Simulation summary

When the initial uptake of tetraisopropoxohafnium with no inhibitor on bare Cu(111) vs. β-Si$_{3}$N$_{4}$(0001), σ(OH) = 6.0 nm⁻², σ(NH) = 6.0 nm⁻² (10 Pa precursor partial pressure) is calculated with transition-state theory on optB88-vdW//r²SCAN+rVV10 (no better than guessing on published processes) (remark: r2SCAN+rVV10 missed its lab check on sticking probabilities; first steps on ideal surfaces, not a film's selectivity; the slab has a lower form; this approach missed its lab check on selectivity; uptake on Cu(111) may be too high), the log₁₀ of the uptake-rate ratio of Cu(111) to hydroxylated Si$_{3}$N$_{4}$ at 150 °C is 0.0.